Computed values

Task: estimate the rev-vdW-DF2 result for the reaction CHC* → C2* + H* on Mo/Si-terminated tetragonal MoSi2(110).
Answer: dTS(C-H), breaking bond 1.63 angstrom, rigid-slab imaginary frequency at the first-order saddle point, given as a positive number 1027 1/cm, Bader charge on the adsorbate in the transition state (net) -1.83 e and zero-point energy correction to the forward activation energy -0.15 eV

Task: estimate the HSE06 on r²SCAN geometries result for an O atom (bonded to 3 In; 3.98 Å from the defect) at interstitial H (charge -1; as a hydroxyl; nearest metals Zn at 2.4 Å, In at 2.5 Å, Zn at 2.7 Å, In at 2.8 Å and In at 3.0 Å) in amorphous phase of In-Ga-Zn-O with 4:1:1 cation stoichiometry (remark: such values missed their lab check; a learned potential made the glass; it may ionize in a larger cell; metals trap two of the electrons, and in HSE06 such forms are almost never as stable as charge +1).
Answer: C_Q(¹⁷O) 5.48 MHz

Q: What does r²SCAN on r²SCAN+rVV10 geometries give for a W atom (bonded to O and 4 Cl, and to 2 Ir of the surface) of intact adsorbed WOCl4 on pristine Ir(111) (surface coverage 0.98 nm⁻²) (remark: partly dissociated, with a bond stretched by over 18%; at best metastable, as a reacted form is lower)?
A: The net Bader charge of the tungsten atom in the ground state is 2.09 e, the QTAIM charge of W in the presence of the core hole, including the hole's charge is 1.63 e and the increase in the adsorbate's Bader electron population with the core hole (an overestimate of the charge transfer) is 1.19.

Q: What does PBEsol ΔSCF on r²SCAN geometries give for the aluminum–yttrium complex (Al_La–Y_La) in hexagonal La2O3 in P-3m1 (charge 0, atom: O with 1 Al at 1.79 Å, 2 La at 2.49 to 2.51 Å and 1 Y at 2.60 Å, 1.8 Å from the defect) (remark: such values missed their lab check)?
A: The O 1s BE shift referenced to the same crystallographic site in the pristine host is 0.36 eV and the O 1s core-level shift with respect to the site-averaged pristine bulk value is 0.49 eV.

Task: estimate the PW6B95-D3(BJ)//ωB97X-D3(BJ) result for the product complex of the gas-phase protolysis TaH2Cp2I + HI → TaHCp2I2 + H2 (spin-zero state) (remark: not checked against measurements).
Answer: H_rel (298 K, separated reactants as zero) -84.4 kJ/mol

Q: What does r²SCAN+rVV10 give for rutile TiO2 with 4 interstitial H and 1 Ti vacancy in 16 formula units (lowest-energy config. found, stress σ = 0, s.g. P1) (remark: not checked against measurements; the rutile cell can't hold a distortion that may lower it)?
A: The O weight at the valence band maximum (VBM) is 0.97, the fractional contribution of titanium to the conduction band edge is 0.95 and the fractional contribution of oxygen to the conduction band edge is 0.05.

Task: estimate the LAK on r²SCAN geometries result for an O atom (bonded to 1 In and 2 Ga; 2.34 Å from the defect) at interstitial H (charge +1; as a hydroxyl; nearest metals In at 2.5 Å, In at 2.7 Å, Ga at 2.7 Å, In at 2.7 Å and In at 2.9 Å) in a-In-Ga-O (cation ratio In:Ga = 2:1) (remark: such values missed their lab check; a learned potential made the glass).
Answer: C_Q(¹⁷O) 2.73 MHz

Q: What does RPBE//rev-vdW-DF2 give for SiH3 adsorbed on the Pt(111) surface (remark: the same calculation in rev-vdW-DF2 missed its lab check)?
A: The reaction energy of formation from gaseous SiH4 and gaseous H2 is -0.75 eV.

Task: estimate the r2SCAN result for an O atom (bonded to 3 In; 3.34 Å from the defect) at interstitial H (charge -1; as H on metal; nearest metals In at 1.8 Å, In at 2.8 Å, Zn at 2.9 Å, Ga at 3.2 Å and In at 3.2 Å) in amorphous phase of In-Ga-Zn-O with 10:1:1 cation stoichiometry (remark: such values missed their lab check; a learned potential made the glass; usually not the lowest form at this charge; includes a lasting rearrangement of the glass).
Answer: C_Q(¹⁷O) 5.19 MHz and EFG tensor asymmetry 0.12

Task: estimate the harmonic transition-state theory on RPBE//rev-vdW-DF2 result for the reaction CH3CH2I* → CH2CH2I* + H* on Ru(0001) precovered with 1.3 hfac per nm² (1.59 nm² cell, hfac: hexafluoroacetylacetonate) (remark: any barrier to entering the layer is left out; may be too fast, as any rise to the separated fragments isn't counted; a reactant or product has no intact minimum; further bonds break past the saddle).
Answer: log10 of the unblocked reaction probability per gas-surface encounter at 300 °C (no blocking by the layer) -0.3

Q: What does RPBE on r²SCAN geometries give for osmium diffusing by the vacancy mechanism in Re in P6_3/mmc (occupying the Re lattice site, associated with a missing Re atom) (remark: not checked against measurements)?
A: The migration barrier in all three dimensions is 2.11 eV, the highest transition-state energy among the impurity hops, referenced to the ground-state impurity–vacancy complex is 2.11 eV and the binding energy of the solute–vacancy pair (positive values mean binding) is 0.02 eV.

Q: What does LAK on r²SCAN geometries give for a Zn atom (bonded to 4 O; 3.08 Å from the defect) at an O vacancy with one H 4.0 Å away (charge -1; as H on metal; the missing O was bonded to 4 Zn; the metals nearest to the vacant site are In at 1.9 Å, Zn at 2.0 Å, Zn at 2.0 Å, Zn at 2.0 Å and In at 3.2 Å) in a-In-Zn-O (cation ratio In:Zn = 1:5) (remark: such values missed their lab check; a learned potential made the glass; it may ionize in a larger cell; metals trap two of the electrons, and in HSE06 such forms are almost never as stable as charge +1)?
A: The C_Q(⁶⁷Zn) is -27.2 MHz.

Q: What does r²SCAN+rVV10 on rescaled PBEsol geometries give for the open step along [1-100] on the (0001) surface of Ti in P63/mmc (unreconstructed, one layer high, from the vicinal (1 1 -2 11) surface with terraces 8.0 Å wide, mean of two alternating steps) (remark: run without spin, though a magnetic state lies lower; such dipoles came out smaller than the few measured ones)?
A: The electric dipole moment of one repeat length of step (positive for work function change ΔΦ < 0) is 0.826 D.

Q: What does PBEsol (partly with r²SCAN force constants) + T-matrix give for chromium incorporated on the carbon sublattice (Cr_C) in 4H-SiC (4H structure, k-site C replaced by Cr, charge-neutral, spin state 2S = 2, relaxed to an off-site interstitial-plus-vacancy-type configuration) (remark: not checked against measurements; leaves out scattering by the defect's spin or reorientation; from a small supercell, whose images affect the defect strongly)?
A: The minimum resonant phonon-scattering frequency, sharp or broad, from the phase shifts δ(ω) is 5.0 THz.

Q: What does HSE06 give for a near-interfacial C atom occupying one Si site in a stack of SiO2 on the polar planes of 4H-SiC (0.9 Å into the amorphous SiO2 from interface 2, the C face, (000-1), of 4H-SiC against SiO2, at a site bonded to 1 C + 3 O) (remark: one site in one model; one charge is only metastable; this method missed its lab check; includes rebonding)?
A: The vertical -1 → 0 trap level referenced to the VBM of 4H-SiC is 2.34 eV, the Franck-Condon shift in the final state of the -1 → 0 charge transition is 2.77 eV and the mass-weighted atomic displacement on charge capture or emission, ΔQ (0/-1) is 5.9 amu^½ Å.

Task: estimate the RPBE + harmonic transition-state theory on rescaled rev-vdW-DF2 geometries and vibrations result for B penetration into RuAl(110) (Al/Ru termination) (B coverage 1.3 × 10¹⁴ cm⁻², on-surface → subsurface (to 2.15 Å depth), lowest-energy site for each) (remark: not checked against measurements).
Answer: lg(k/s⁻¹) at 200 °C 3.8, lg(k/s⁻¹) at 300 °C 5.4 and lg(k/s⁻¹) at 400 °C 6.5

Task: estimate the r²SCAN molecular dynamics result for the recoil ejection of F from the surface of F/Mo(110) at a coverage of 10.7 atoms/nm² (outermost F atom with 2 F-Mo bonds to the surface, recoil along the outward surface normal, 0.84 nm² cell, 0 K) (remark: this method missed its lab check on differences between elements' cohesive energies; from the kinematics of one elastic head-on hit from behind, so not a sputtering threshold).
Answer: minimum incident He ion energy to reach the recoil threshold 9.32 eV, minimum incident Ne ion energy to reach the recoil threshold 5.37 eV, minimum incident Ar ion energy to reach the recoil threshold 6.14 eV, minimum incident Kr ion energy to reach the recoil threshold 8.90 eV, minimum incident Xe ion energy to reach the recoil threshold 12.1 eV and threshold incident electron energy Eth for knock-on ejection 44.5 keV

Q: What does PBEsol give for Pca2₁ ZrO2 with Sr on 6.25% and Nb on 12.5% of the cation sites (at zero stress, one Zr26Nb4Sr2O64 SQS realization, spatially uniform switching, roles of polar and spacer layers exchanged) (remark: the same calculation in r2SCAN+rVV10 missed its lab check; real films switch at far lower fields)?
A: The ideal coercive field from the steepest point of the switching energy profile, forward is 6.3 MV/cm and the intrinsic coercive field from max. dE/dP along the path, backward switching is 7.8 MV/cm.

Task: estimate the rev-vdW-DF2//r²SCAN+rVV10 result for the removal of one surface atom as H2O(g) on hydroxylated α-Al2O3(1-102), with 4.1 terminal OH and 4.1 bridging OH per nm², after adsorbing 0.8 HF per nm² (1.22 nm² cell) (remark: not checked against measurements; an upper bound; the starting surface has a lower form).
Answer: E_removal (easiest site found, any ligands from the surface) 1.68 eV

Q: What does HSE06 on r²SCAN geometries give for a Ga atom (bonded to 6 O; to 5 O without the defect; 2.70 Å from the defect) at an O vacancy holding two H (charge +2; as one H on metal and a hydroxyl; the missing O was bonded to 2 Ga and 1 Zn; nearest metals Ga at 1.7 Å, Zn at 2.0 Å, Ga at 2.5 Å, Zn at 2.9 Å and Ga at 3.1 Å) in amorphous Ga-Zn oxide (Ga:Zn = 2:1) (remark: such values missed their lab check; a learned potential made the glass; includes a lasting rearrangement of the glass)?
A: The ⁷¹Ga quadrupole coupling constant (C_Q) is -12.7 MHz.

Q: What does scalar-relativistic Hartree-Fock give for an isolated pair of neutral Ta and Hg atoms (lowest electronic state found, relative to the separate atoms) (remark: not checked against measurements)?
A: The two-body interaction energy at 0.45 Å separation is 7705.3 eV, the two-body interaction energy at 0.5 Å separation is 5401.2 eV, the two-body interaction energy at 0.6 Å separation is 2749.8 eV, the two-body interaction energy at 0.7 Å separation is 1517.7 eV, the two-body interaction energy at 0.8 Å separation is 876.6 eV and the two-body interaction energy at 0.9 Å separation is 523.8 eV.

Q: What does PBEsol on r²SCAN geometries give for Ta-site Sb in amorphous Ni50Ta50 (site average) (remark: not checked against measurements; a learned potential made the glass; only 2 sites gave a value; sites were chosen for an easy hop of the host's atom)?
A: The vacancy binding energy, Eb, with a neighbouring Ta vacancy (positive if attractive) is 0.62 eV and the barrier to jump into a neighbouring Ta vacancy is 0.38 eV.

Q: What does ωB97M-V//r²SCAN+rVV10 give for the reaction Zr(CH3COO)3* + F* → ZrF(CH3COO)3(g) at the added Zr atom (originally bonded to 6 F) on β-ZrF4(100) with one extra ZrF4 unit (1.54 nm² slab cell) (remark: not checked against measurements; crowded by its periodic images)?
A: The energy to desorb the etch product is 3.82 eV.

Task: estimate the PBEsol result for antisite disorder in ZrSi2 in Cmcm (long-range order parameter 0.76, where 1 is ordered and 0 random) (remark: the lattice partly rebuilt itself on relaxing).
Answer: electronic density of states at the Fermi energy, N(EF) 0.31 states/(eV atom) and total energy per atom referenced to the perfect lattice 0.225 eV atom⁻¹